Relaxed structures from a DFT study of the gas-phase protolysis Hf(NH2)2F2 + NH3 → Hf(NH2)3F + HF

They can include metastable forms and fragments. Learned potentials proposed many of the starting structures.

A free molecule (2 F, 4 H, 1 Hf and 2 N atoms, singlet), relaxed in ωB97X-D3(BJ):
9
pbc="F F F"
Hf 0.407 -0.093 -0.577
F -0.078 0.479 -2.35
F 2.114 -0.982 -0.59
N 0.444 1.496 0.683
H -0.081 2.353 0.561
H 1.046 1.601 1.49
N -1.01 -1.372 0.125
H -1.262 -2.261 -0.287
H -1.58 -1.222 0.946

A free molecule (1 F, 6 H, 1 Hf and 3 N atoms, singlet), relaxed in ωB97X-D3(BJ):
11
pbc="F F F"
Hf -0.023 0.003 -0.527
F -0.105 0.014 -2.461
N -0.636 -1.794 0.221
H -0.393 -2.704 -0.15
H -1.293 -1.92 0.979
N 1.88 0.337 0.131
H 2.358 -0.205 0.838
H 2.527 1.018 -0.246
N -1.219 1.454 0.269
H -2.15 1.693 -0.047
H -0.947 2.104 0.994

The reactants' complex (2 F, 7 H, 1 Hf and 3 N atoms, singlet), relaxed in ωB97X-D3(BJ):
13
pbc="F F F"
Hf 0.248 0.466 0.22
F -0.013 1.702 -1.265
F 2.019 -0.255 0.599
N 0.002 1.728 1.813
H -0.539 2.583 1.812
H 0.444 1.631 2.718
N -1.307 -0.843 0.539
H -1.583 -1.652 0.001
H -1.938 -0.748 1.323
N 0.613 -1.001 -1.719
H -0.184 -1.012 -2.348
H 0.829 -1.955 -1.449
H 1.407 -0.645 -2.242
